GGA-PBEsol predicts that the (11-20) surface of RbPbTlBr6 (P312) (7.5 Å thick film) has a theoretical band gap of 1.83 eV. r²SCAN predicts that Pd4Au2Cu5 (C2/m) has a ΔHf of -0.11 eV per atom. HLE17 predicts that Ba3Ti2SnO9 (P-3m1) has a theoretical largest energy gap near the Fermi level of 2.497 eV and a theoretical E_gap (HOMO-LUMO) of 2.497 eV. r²SCAN gives a neutral O-site vacancy (4-fold site) in CuTi2O5 (C2/c) (32-atom supercell) (remark: doubtful) a net spin magnetization integrated over the cell of 2 μB. GGA-PBEsol gives the (001) surface of AuBiO2 (P21/m) (11.8 Å film) an IP of 4.77 eV. MGGAC gives YPt2Ge (P6_3/mmc) an electronic DOS in a window of about ±0.4 eV centered on the Fermi energy of 0.364 states/eV per atom. r²SCAN gives V3Mn2Fe (P4/mmm) (remark: doubtful) an average volume per atom of 13.3 Å³ per atom. r²SCAN predicts that an Al dopant on a Co site in Sc2RuCo (Fm-3m) (1 out of 8) has an electronic DOS in a window of about ±0.4 eV centered on the Fermi energy of 0.475 states/eV per atom. HSE gives HfPd4Zn5 (P4/mmm) a theoretical band gap of 0.00 eV. HSE gives an Al dopant on an In site (site 1 of 2) in Au4In3Sb (I4/mmm) (1 out of 12) (remark: doubtful: it includes the strain energy of another functional's geometry) an energy of substitution of -0.02 eV. OFR2 predicts that an O dopant on a N site in UNCl (P4/nmm) (1 out of 8) (remark: doubtful) has an electronic DOS in a window of about ±0.4 eV centered on the Fermi energy of 0.966 states/eV per atom and a spin polarisation in the vicinity of the Fermi level of 97.69 %. HSE predicts that the (101) surface of LiLuS2 (I41/amd) (9.5 Å film) has an IP of 6.52 eV. HISS predicts that Cs2BiF6 (P-3m1) (remark: doubtful: the average over energy may be far from the value at the Fermi level itself, and can even change the other way) has an electronic DOS in a window of about ±0.2 eV centered on the Fermi energy of 0.565 states/eV per atom. HSE predicts that the (1 0 0) surface of ordered GaP0.4Sb0.6 (Imm2) (6.2 Å thick film) has a surface energy σ of 0.62 J m-2. optPBE-vdW predicts that a neutral Au-site vacancy (site 3 of 3) in Au5Ag6Cu (Immm) (supercell size: 36 atoms, reference: pure elements) (remark: doubtful: it includes the strain energy of another functional's geometry) has an E_f of 0.81 eV. r²SCAN gives CuSbSe (Pmn2_1) a ΔHf of -0.11 eV per atom. GGA-PBEsol gives layered perovskite Sr2RuO4 (I4/mmm) an electronic DOS in a window of about ±0.2 eV centered on the Fermi energy of 0.486 states/eV per atom. optB88-vdW predicts that a neutral Te-site vacancy (site 8 of 8) in Ti2Pd3Te8Se2 (P3m1) (45-atom supercell) has an electronic DOS in a window of about ±0.4 eV centered on the Fermi energy of 0.597 states/eV per atom. r²SCAN predicts that Mg2Au2Ag (P4/mbm) has an average volume per atom of 18.4 Å³ per atom. PET-MAD-S 1.6 (machine-learned potential) gives a neutral Sn antisite on the Au site (next to 1 Au, 1 In and 6 Sn) in PdAu3In3Sn3 (P3m1) (supercell size: 30 atoms, reference: pure elements) an E_f of 0.95 eV. r²SCAN+D3(BJ) gives Te2PtS6 (C2/m) a ΔHf of -0.14 eV per atom. optB88-vdW gives Sn substituting for Bi in La5Cu2Bi (I4/mcm) (1 in 4) (remark: doubtful: it includes the strain energy of another functional's geometry) an energy of substitution of 0.31 eV. PET-OMat-S (machine-learned potential) gives Cs substituting for Rb in Rb2ZrBr6 (I4/m) (1 in 8) an energy of substitution of -0.20 eV. HSE gives the (1 1 0) surface of Sc8RuCu2 (C2/m) (13.4 Å thick film) an electronic DOS in a window of about ±0.2 eV centered on the Fermi energy of 0.573 states/eV per atom.